DFT results

crystal & space group & system & method & remark & ionization energy [eV] \\
\hline
Zn$_3$SeTe$_2$ (010) & #9 & film thickness 12.6 Å & r²SCAN & - & 5.51 \\
Sr$_2$NF (001) & #227 & film thickness 13.2 Å & r²SCAN & - & 2.53 \\
MoTe$_2$ & - & 2D sheet & HSE12+SOC & - & 5.17 \\
MgHg$_2$Te$_3$ (010) & #9 & film thickness 13.7 Å & HISS & - & 5.78 \\
CdHg$_2$ZnS$_4$ (11$\bar{2}$0) & #156 & film thickness 8.1 Å & HSEsol & - & 6.44 \\
tetragonal BaMoO$_4$ (001) & - & film thickness 12.6 Å & HISS & - & 8.68 \\
KLiO (001) & #64 & film thickness 12.8 Å & r²SCAN & - & 4.29 \\
Mo$_2$VO$_6$ (001) & #136 & film thickness 4.2 Å & HISS & doubtful: this k-mesh is coarse for a metal & 6.56 \\